crystal & space group & system & functional & remark & result \\
\hline
iridium (111) surface, bare before adsorption, with 7.9 × 10¹⁴ O atoms/cm² adsorbed & - & removal of one surface atom as IrO2(g), A = 0.76 nm² per surface cell & RPBE//r²SCAN+rVV10 & not checked against measurements; an upper bound & energy required for removal at the least strongly held site found, any ligands being taken from the surface 3.90 eV \\
AbBcA BaCcB-stacked bilayer In$_{2}$Te$_{3}$ (α-In$_{2}$Se$_{3}$ structure) with the tetrahedral sides facing outward & - & atomic planes listed from the bottom, A/B/C for anions and a/b/c for cations & rev-vdW-DF2 & not checked against measurements; a layer's own planes slip at some shifts, so it may keep its form only by symmetry & dipole potential step (upper vacuum relative to lower vacuum) 64.8 mV; interlayer shear mode (SM) frequency for rigid layers 12.3 cm^-1; wavenumber of the rigid-layer breathing mode 19.4 cm^-1; difference in mean electrostatic potential at the atomic sites (upper layer minus lower) 66.8 mV \\
cubic yttrium oxide & - & defect pair of a substitutional nitrogen impurity at the oxygen site and an oxygen-site vacancy, charge 0, spin 1/2, about C1 symmetry, nucleus: O with 4 Y at 2.18 to 2.35 Å, 6.21 Å from the atom with the most spin & PBEsol on HSE06 geometries & - & a$_{iso}$(¹⁷O) -10.4 MHz; axial component of the ¹⁷O hyperfine tensor, (A∥ − A$_{iso}$)/2 -1.39 MHz; ¹⁷O quadrupolar coupling constant C$_{Q}$ -0.77 MHz; integrated spin magnetization in the atom's Voronoi volume 0.011 electrons \\
Ir/Au(111) (single adatom, 3% biaxial compression) & - & - & transition-state theory on r²SCAN+rVV10 & not checked against measurements; functionals disagree on its spin; only a scale, as the barrier is under 3 kT & per-path rate constant for hopping in the lowest-barrier direction at 400 °C 1.9e+11 s⁻¹ \\
amorphous InGaZnO_x (In/Ga/Zn molar ratio 1/3/6) & - & O atom (neighbours Zn at 2.00 Å (which has 4 O), Zn at 2.04 Å (5 O), In at 2.28 Å (5 O), Zn at 2.37 Å (4 O), In at 2.53 Å (5 O); 2.25 Å from the defect) at an O vacancy with one H 2.8 Å away (charge 0; as H on metal; the missing O was bonded to 2 In, 1 Ga and 1 Zn; the metals nearest to the vacant site are In at 1.2 Å, Zn at 1.9 Å, Ga at 2.5 Å, In at 3.2 Å and Zn at 3.4 Å) & DFT-r2SCAN & not checked against measurements; a learned potential made the glass; it may ionize in a larger cell; this form is never the stable one in HSE06 & A$_{iso}$(¹⁷O) -123 MHz; principal ¹⁷O hyperfine coupling constant of smallest magnitude -110 MHz; intermediate-magnitude principal value of the ¹⁷O hyperfine tensor -110 MHz; ¹⁷O hyperfine coupling A$_{zz}$ (largest-magnitude principal value) -149 MHz \\
interstitial H near the Si(111)/Si$_{3}$N$_{4}$ interface & - & 1.3 Å into the amorphous Si3N4 from interface 2, bonded to 1 N at charge +1, bonded to 1 N at charge -1, Fermi level at the VBM of Si, against H2 molecules & DFT-r2SCAN & one site in one model; not checked against measurements & E^f (q = +1) 0.00 eV \\
normal spinel magnesium aluminate & - & ruthenium interstitial & DD-RSH-CAM & a lower state may be missing; less sure for a partly filled d or f shell; a charge may not be stable; the host's gap may be too wide; this method missed its lab check & donor level (+1/0) above E$_{v}$ 6.90 eV; donor level (+1/0) below E$_{c}$ 2.34 eV; acceptor level (0/-1) above E$_{v}$ 7.12 eV; acceptor level (0/-1) below E$_{c}$ 2.12 eV \\
boron phosphide & F$\bar{4}$3m, No. 216 & Li in an interstitial site at the coherent twin boundary with (111) twin plane, rotational twin, charge state +1 & r²SCAN (VASP) & - & distance from Li to its nearest B neighbour at the most energetically favourable site in the fault 2.080 Å; shortest nearest-neighbour distance d(Li–B) at a site remote from the fault 2.016 Å \\